Computed values

TaNbWSe5S in Cm by PBE+D3(BJ) => enthalpy of mixing ΔH_mix from the Cm end members TaNbWS6 and TaNbWSe6 -3.792 meV atom⁻¹